Computed values

| Crystal | Space group | System | Functional | Remark | Result |
|---|---|---|---|---|---|
| sapphire (alumina) | - | Fe incorporated on the Al sublattice, charge +2, spin 3/2, about C3 symmetry, nucleus: Al with 6 O at 1.82 to 2.03 Å, 2.84 Å from the atom with the most spin, mean of 3 alike | DD-PBE0 on HSE06 geometries | - | quadrupole coupling eQVzz/h of ²⁷Al -3.04 MHz; net spin on the atom (in its Voronoi cell) 0.003 electrons |
| wurtzite aluminum nitride | P6<sub>3</sub>mc | B incorporated on the Al sublattice, charge +1, spin 1/2, about Cs symmetry, nucleus: Al with 4 N at 1.86 to 1.88 Å, 1.88 Å from the atom with the most spin, mean of 2 alike | DD-PBE0 on HSE06 geometries | the sign means little, as η is near 1 | quadrupole coupling eQVzz/h of ²⁷Al -3.38 MHz |